- alpha-Al2O3 (R-3c), interstitial Ta, net spin 1 μB at charge +4 and 0 μB at charge +3: r2SCAN (remark: the same atoms are lower as another defect; an unsure charge correction) mass-weighted lattice relaxation ΔQ between the +4 and +3 charge states 4.32 amu^½ Å, maximum displacement of any atom between the q = +4 and q = +3 geometries 0.75 angstrom
- bixbyite In2O3 (Ia-3), In-site Ag (Ag_{In}), In site with 6 O ligands, mean bond length 2.18 Å, net spin moment 1 μB when the charge is +1 and 0 μB when it is 0, metastable geometry at charge 0: HISS mass-weighted lattice relaxation ΔQ between the +1 and 0 charge states 2.43 amu^½ Å, maximum displacement of any atom between the q = +1 and q = 0 geometries 0.29 angstrom
- rock salt MgO, Mg-site Rh (Rh_{Mg}), N↑ − N↓ equivalent to 0 μB at q = +1 and 1 μB at q = 0: HISS mass-weighted lattice relaxation ΔQ between the +1 and 0 charge states 1.57 amu^½ Å, maximum displacement of any atom between the q = +1 and q = 0 geometries 0.22 angstrom
- β-Si3N4 (P63/m), Si on N's site next to interstitial H, on the N site with 3 Si neighbours at a mean 1.74 Å, net spin 0 μB at charge 0 and 1 μB at charge -1: HISS (remark: one charge is never the lowest (negative U)) mass-weighted lattice relaxation ΔQ between the 0 and -1 charge states 3.28 amu^½ Å, maximum displacement of any atom between the q = 0 and q = -1 geometries 1.14 angstrom
- HfZrO4 (Pc), La–vacancy complex (La_{Zr}–Vac_{O}), at an O site coordinated by 1 Hf and 2 Zr (mean distance 2.11 Å), magnetic moment 0 μB in charge state -1 and 1 μB in charge state -2: DD-r2SCAN (remark: one charge is never the lowest (negative U)) mass-weighted lattice relaxation ΔQ between the -1 and -2 charge states 2.31 amu^½ Å, maximum displacement of any atom between the q = -1 and q = -2 geometries 0.13 angstrom
- 4H-SiC, Be–Ti complex (Be_{Si}–Ti_{Si}), Si(h) and Si(k) sites, total magnetization 2 μ_B (q = 0) and 1 μ_B (q = -1): DD-r2SCAN (remark: the spin is unsure) mass-weighted lattice relaxation ΔQ between the 0 and -1 charge states 1.01 amu^½ Å, maximum displacement of any atom between the q = 0 and q = -1 geometries 0.21 angstrom
- InGaZnO4 (P2/m), F on O's site next to Li on Zn's site, with its cations ordered, on the O site with 3 In + 1 Zn neighbours at a mean 2.12 Å, net spin 1 μB at charge +1 and 0 μB at charge 0, in a metastable form at charge +1: DD-r2SCAN mass-weighted lattice relaxation ΔQ between the +1 and 0 charge states 2.92 amu^½ Å, maximum displacement of any atom between the q = +1 and q = 0 geometries 0.16 angstrom
- O vacancy near the a-SiO2/monolayer-MoS2 interface, z = 6.1 Å into a-SiO2 (z = 0 at interface 1), bonding neighbors: 2 Si: HSE06+D3(BJ) (remark: one site in one model; a metastable level; this method missed its lab check; includes rebonding) 1D configuration coordinate offset ΔQ, charge states +1/0 26.2 amu^½ Å
- Zn substituting for Si near the a-SiO2/a-InGaZnO4 interface, z = 1.0 Å into a-SiO2 (z = 0 at interface 1), bonding neighbors: 4 O: HSE06 (remark: one site in one model; includes a wider rearrangement of the stack; involves a charge at which the stack's own anions bond to each other; not converged with the cell's size; this method missed its lab check; includes rebonding) 1D configuration coordinate offset ΔQ, charge states +2/+1 11.5 amu^½ Å
- diamond cubic Si, N–O complex (N_{Si}–O_{i}), N↑ − N↓ equivalent to 1 μB at q = 0 and 0 μB at q = -1: DD-r2SCAN mass-weighted lattice relaxation ΔQ between the 0 and -1 charge states 2.03 amu^½ Å, maximum displacement of any atom between the q = 0 and q = -1 geometries 0.27 angstrom
- Ga-site vacancy close to the Al2O3/In0.5Ga0.5As(110) interface, distance 9.1 Å into In0.5Ga0.5As from interface 2, (110) lower face of In0.5Ga0.5As meeting Al2O3, site coordinated by 4 As: HSE06 (remark: one site in one model; the defect moves or rebonds away from this site; this method missed its lab check; includes rebonding) 1D configuration coordinate offset ΔQ, charge states +1/-3 25.5 amu^½ Å
- zinc blende GaAs, Ru interstitial defect (Ru_{i}), N↑ − N↓ equivalent to 1 μB at q = +1 and 2 μB at q = 0: HSE06 mass-weighted lattice relaxation ΔQ between the +1 and 0 charge states 2.98 amu^½ Å, maximum displacement of any atom between the q = +1 and q = 0 geometries 0.09 angstrom